| Compound | Space group | Case | Theory | Remark | Result |
|---|---|---|---|---|---|
| Ti2N | P42/mnm | Fe on Ti's site, rich limits set by the pure elements or spontaneous vacancies, ignoring other compounds | r2SCAN meta-GGA | not checked against measurements | solution energy (Ti-rich, Fe from bulk Fe) 2.38 eV; solution energy (N-rich, Fe from bulk Fe) 0.18 eV |
| hexagonal AlTi2C | P63/mmc, No. 194 | substitutional Pt on the C site (Pt_C) | RPBE on r2SCAN geometries | not checked against measurements | solution energy (against bulk Pt and diamond) 5.00 eV |
| hexagonal NbSi2 | P6222, No. 180 | substitutional Mn on the Nb site (Mn_Nb) | optB86b-vdW on r2SCAN geometries | not checked against measurements | solution energy (against bulk Mn and bulk Nb) 1.50 eV |
| amorphous La2Hf2O7 with one added Ni atom | - | charge state +1, EF at midgap, averaged over the lowest-energy site of each cell | r2SCAN meta-GGA | not checked against measurements; a learned potential made the glass | solution energy (against bulk Ni) 1.02 eV; solution energy (against a free Ni atom) -3.57 eV |
| hexagonal MoC | P-6m2, No. 187 | substitutional Ni on the Mo site (Ni_Mo) | RPBE on r2SCAN geometries | not checked against measurements | solution energy (against bulk Ni and bulk Mo) 2.90 eV |
| hexagonal Pd2Si | P-62m, No. 189 | substitutional Pt on the Pd site (Pt_Pd), lowest of the nonequivalent sites, elemental-reference or zero-vacancy-energy bounds for the rich limits, equilibrium with other compounds disregarded | RPBE on r2SCAN geometries | not checked against measurements | solution energy (Pd-rich, Pt from bulk Pt) -0.12 eV; solution energy (Si-rich, Pt from bulk Pt) -1.12 eV |
| Ti5Si3 | P63/mcm | He trapped at a vacancy of Ti, the lowest of the inequivalent Ti sites, He next to 8 Ti and 6 Si, including the vacancy's formation, He taken from He gas, removed Ti referred to the pure element | PBEsol on rescaled r2SCAN geometries | not checked against measurements | solution energy (without zero-point energy) 4.29 eV; solution energy (with zero-point energy from r2SCAN) 4.37 eV |